Compound	Symmetry	Case	Functional	Remark	Result
amorphous In-Ga-Zn oxide (In:Ga:Zn = 2:3:1)	-	O atom (bonded to 2 In, 1 Ga and 1 Zn; 3.61 Å from the defect) at interstitial H (charge -1; as a hydroxyl; nearest metals Zn at 2.4 Å, Ga at 2.6 Å, In at 2.7 Å, In at 2.8 Å and Ga at 3.0 Å)	HSE06 on r2SCAN geometries	such values missed their lab check; a learned potential made the glass; it may ionize in a larger cell; metals trap two of the electrons, and in HSE06 such forms are almost never as stable as charge +1	¹⁷O quadrupole coupling C_Q (eQV_zz/h) 2.25 MHz
initially clean Ge(100)-p(2×2) with buckled dimers after adsorption of 6.3 HCl molecules per nm²	-	removal of one surface atom as GeH2Cl(g), A = 1.28 nm² per surface cell	rev-vdW-DF2//r2SCAN+rVV10	not checked against measurements; a rebuilt layer, which a real surface needn't reach; an upper bound	removal energy at the easiest site found, with any ligands taken from the surface 2.62 eV
phosphosilicate glass with one P to eight Si (modelled as Si32P4O74)	-	reaction Si-O + CH3OH → Si-OCH3 + H-O of one molecule with one Si-O bond, lowest found in a search over such bonds	PBE0-D3(BJ) on r2SCAN+rVV10 geometries	the same calculation in r2SCAN+rVV10 missed its lab check on reaction energies; the glass is a bond-switching model	reaction energy relative to the gas-phase molecule and the pristine glass (negative = exothermic) -0.62 eV
wurtzite AlN	-	N-N pair (N_i–N_i), charge 0, C1 symmetry, local vibrational mode: the highest of 3, mainly a stretch of N-N	r2SCAN meta-GGA	-	change in harmonic vibrational wavenumber upon ¹⁵N labeling of both ¹⁴N atoms in the defect -50.4 1/cm
amorphous Ga-Zn oxide (Ga:Zn = 1:2)	-	Zn atom (with a share of the trapped electrons; neighbours O at 1.94, 1.99 and 2.11 Å; nearest metal Ga at 2.40 Å; 1.74 Å from the defect) at an O vacancy with one H 3.8 Å away (charge -1; as H on metal; the missing O was bonded to 2 Ga and 1 Zn; the metals nearest to the vacant site are Zn at 1.7 Å, Ga at 1.8 Å, Zn at 2.1 Å, Zn at 2.4 Å and Zn at 2.8 Å)	LAK ΔSCF on r2SCAN geometries	not checked against measurements; a learned potential made the glass; metals trap two of the electrons, and in HSE06 such forms are almost never as stable as charge +1; without the cell's charged background, about 0.2 eV higher per unit of positive charge	Zn 2p XPS binding energy shift vs. the mean over Zn atoms in the defect-free film -0.25 eV
a-GaZnO (Ga:Zn = 2:1)	-	O atom (bonded to 3 Ga; to 2 Ga and 1 Zn without the defect; 2.77 Å from the defect) at interstitial H (charge +1; as a hydroxyl; nearest metals Ga at 2.4 Å, Ga at 2.5 Å, Zn at 2.5 Å, Ga at 2.6 Å and Ga at 3.4 Å)	HSE06 on r2SCAN geometries	such values missed their lab check; a learned potential made the glass; includes a lasting rearrangement of the glass	¹⁷O quadrupole coupling C_Q (eQV_zz/h) 6.01 MHz
diamond cubic Si	-	C-Pt pair (C_Si–Pt_Si), total magnetic moment 0 μB for q = 0 and 1 μB for q = -1	HISS + one-dimensional multiphonon theory with HSE06 coupling	from an extrapolated curve; such values missed their lab check badly, and real capture can be far faster	direct multiphonon electron capture cross-section at room temperature, charge state 0 2.3e-16 cm²
[VOF3(OH)]2− in water	-	distorted trigonal bipyramidal, doublet	ωB97M-V/SMD//B3LYP-D4 with no outer waters	-	q_IAO(V) 1.50 e; average F ligand charge (IAO) -0.71 e; oxo ligand charge (IAO) -0.76 e; net IAO charge on coordinated hydroxide -0.61 e; highest IAO charge on any H atom 0.368 e; integrated spin density on V 1.05
orthorhombic Si2 Ti1	Cmcm	freestanding (010) thin film (t = 4.28 nm), 31 atomic planes, Si termination top and bottom, bulk-truncated d12(Si–Ti) = 1.99 Å, 300 K, I ∥ [001]	RPBE on rescaled r2SCAN geometries	not checked against measurements	ballistic conductance per unit width for a Fermi level shift of -0.2 eV 23.0 G₀/nm; ballistic conductance per unit width for a Fermi level shift of -0.1 eV 22.7 G₀/nm; ballistic conductance per unit width for a Fermi level shift of +0.1 eV 21.5 G₀/nm; ballistic conductance per unit width for a Fermi level shift of +0.2 eV 22.1 G₀/nm
amorphous indium gallium zinc oxide with an atomic ratio of In:Ga:Zn = 3:2:1	-	In atom (bonded to 5 O; 3.56 Å from the defect) at interstitial H (charge -1; as a hydroxyl; nearest metals Ga at 2.4 Å, In at 2.5 Å, In at 2.8 Å, In at 3.0 Å and In at 3.6 Å)	HSE06 on r2SCAN geometries	such values missed their lab check, which had only other elements; a learned potential made the glass; it may ionize in a larger cell; metals trap two of the electrons, and in HSE06 such forms are almost never as stable as charge +1	¹¹⁵In nuclear quadrupole coupling constant (C_Q) -223 MHz
B-Ta2O5	C2/c	Be substitutional on Ta (Be_Ta), under the most favourable growth conditions for the dopant, Δμ_Be = -4.85 eV and Δμ_Ta = -8.07 eV relative to the elemental phases	r2SCAN with HSE06 band edges	not checked against measurements	defect formation energy at the valence band maximum (q = +2) 2.08 eV
4H-SiC	-	O-Si pair (O_C–Si_C), 4H, charge state +1, S = 1/2, hexagonal and quasi-cubic C sites, approximately Cs symmetry	PBEsol on HSE06 geometries	this charge is never the stable one	total carbon spin population 0.22 electrons; total oxygen spin population 0.10 electrons; total silicon spin population 0.68 electrons
trigonal YOF	-	Ag substitutional on Y (Ag_Y), Δμi = 0 for all elements, relative to the elemental phases	rev-vdW-DF2 with HSE06 band edges	not checked against measurements	formation energy with the Fermi level at midgap 9.04 eV; thermodynamically stable charge state at EF = E_VBM + Eg/2 -2 e
trigonal Al3 Ni2	P-3m1	freestanding (11-20) thin film (t = 0.2 nm), 1-atomic-layer slab, [0001] transport direction, 300 K	PBEsol on rescaled r2SCAN geometries	not checked against measurements	conductance per unit width in the ballistic limit 3.78 G₀/nm; area-specific ballistic conductance G_bal/A 1.46 ×10¹⁵ S/m²; bulk-normalized ballistic conductance per area 3.17; σ/σ_bulk (same constant τ) 2.61
cubic Ru1 Si1	Pm-3m	La in solid solution, chemical-potential range limited by precipitation of the pure elements or by vacancies forming spontaneously, without other compounds as competing phases	optB86b-vdW on r2SCAN geometries	the same calculation in r2SCAN missed its lab check	equilibrium activation energy for diffusion by the Si vacancy mechanism, relative to its most stable site (Ru-rich limit) 1.29 eV; equilibrium activation energy Q for diffusion via Si vacancies in the Si-rich limit, measured from its lowest-energy site 1.89 eV
a-GaZnO (Ga:Zn = 1:5)	-	O atom (neighbours Ga at 1.90 Å (which has 4 O), Ga at 2.02 Å (5 O), Zn at 2.06 Å (4 O), Zn at 2.12 Å (4 O); 3.36 Å from the defect) at an O vacancy (charge +2; the missing O was bonded to 1 Ga and 2 Zn; nearest metals Zn at 1.8 Å, Zn at 1.8 Å, Ga at 2.9 Å, Zn at 3.1 Å and Zn at 3.5 Å)	r2SCAN with half a core hole	such values missed their lab check; a learned potential made the glass	chemical shift of the O K absorption edge onset vs. the same atom with the defect absent -0.01 eV; O K-edge XANES centroid shift (same atom, with defect minus without) -0.14 eV